trigonal KMgInCl₆ (P-31c) was studied in HSE06, where its calculated band gap equals 5.40 eV.
Within r²SCAN, orthorhombic YSc₅Ni₂ (Cmcm) is found to have a calculated band gap of 0.00 eV.